We ran mBEEF on Y$_\text{Sn}$ in Cu$_{3}$Sn (space group P6$_{3}$/mmc) (1 of 6 replaced) (remark: doubtful: it includes the strain energy of another functional's geometry) and found that its energy of substitution is -0.18 eV. We ran PET-OMat-S+D3(BJ) (machine-learned potential) on Ge$_\text{In}$ in InAl$_{4}$P$_{5}$ (space group I$\bar{4}$m2) (1 of 5 replaced) and found that its energy of substitution is 0.38 eV.